First-principles data

r2SCAN+U+rVV10 shifted to the HSE06 gap gives Cs3Fe2Br9 (P63/mmc) a n(0) of 1.99, an ε_inf of 3.96, a n at 589 nm of 2.16, a birefringence Δn at long wavelengths of 0.009, a birefringence at a wavelength of 589 nm of 0.017 and a direct absorption onset at α = 1 μm⁻¹ of 2.61 eV.
r2SCAN+U+rVV10 shifted to the HSE06 gap gives Li2MnSnBr6 (R3) a n(0) of 2.08, an ε_inf of 4.34, a n at 589 nm of 2.18, a birefringence Δn at long wavelengths of 0.011, a birefringence at a wavelength of 589 nm of 0.009 and a Vd of 15.
r2SCAN+rVV10 shifted to the HSE06 gap gives GaC5NH5I3 (P-1, No. 2) a n(0) of 1.89, an ε_inf of 3.56, a n at 589 nm of 1.94, a birefringence Δn at long wavelengths of 0.158, a birefringence at a wavelength of 589 nm of 0.178 and a Vd of 21.
r2SCAN+rVV10 shifted to the HSE06 gap predicts that CuBaKBr4 (P2_1/m, No. 11) has a n(0) of 1.82, an ε_inf of 3.31, a n at 589 nm of 1.86, a birefringence Δn at long wavelengths of 0.040, a birefringence at a wavelength of 589 nm of 0.044 and a Vd of 31.
r2SCAN+U shifted to the HSE06 gap predicts that CoCeNa2F8 (P2/m, No. 10) has a n(0) of 1.61, an ε_inf of 2.60, a n at 589 nm of 1.75, a birefringence Δn at long wavelengths of 0.137, a birefringence at a wavelength of 589 nm of 0.423 and a direct absorption onset at α = 1 μm⁻¹ of 2.03 eV.
r2SCAN+rVV10 shifted to the HSE06 gap gives CdK2RbBr5 (I4/mcm, No. 140) a n(0) of 1.74, an ε_inf of 3.03, a n at 589 nm of 1.78, a birefringence Δn at long wavelengths of 0.022, a birefringence at a wavelength of 589 nm of 0.025 and a Vd of 30.
r2SCAN shifted to the HSE06 gap gives InAc2SbO7 (Imma, No. 74) a n(0) of 1.97, an ε_inf of 3.89, a n at 589 nm of 2.01, a birefringence Δn at long wavelengths of 0.006, a birefringence at a wavelength of 589 nm of 0.006 and a Vd of 34.
r2SCAN shifted to the HSE06 gap predicts that Sr3InRhO6 (R-3c) has a n(0) of 2.07, an ε_inf of 4.30, a n at 589 nm of 2.13, a birefringence Δn at long wavelengths of 0.137, a birefringence at a wavelength of 589 nm of 0.158 and a Vd of 26.
r2SCAN shifted to the HSE06 gap gives RbNpF5 (C2/c) a n(0) of 1.39, an ε_inf of 1.93, a n at 589 nm of 1.40, a birefringence Δn at long wavelengths of 0.042, a birefringence at a wavelength of 589 nm of 0.044 and a Vd of 74.
r2SCAN+U+rVV10 shifted to the HSE06 gap gives RbCoSeCl6 (P1) a n(0) of 2.00, an ε_inf of 4.01, a n at 589 nm of 2.71, a birefringence Δn at long wavelengths of 0.099, a birefringence at a wavelength of 589 nm of 1.613 and a direct absorption onset at α = 1 μm⁻¹ of 1.73 eV.
r2SCAN+rVV10 shifted to the HSE06 gap gives NaI·2H2O (P-1, No. 2) a n(0) of 1.64, an ε_inf of 2.70, a n at 589 nm of 1.67, a birefringence Δn at long wavelengths of 0.028, a birefringence at a wavelength of 589 nm of 0.031 and a Vd of 31.
r2SCAN shifted to the HSE06 gap predicts that Pd2CdNa2O6 (C2/m, No. 12) has a n(0) of 2.40, an ε_inf of 5.75, a n at 589 nm of 2.61, a birefringence Δn at long wavelengths of 0.350, a birefringence at a wavelength of 589 nm of 0.466 and a direct absorption onset at α = 1 μm⁻¹ of 2.74 eV.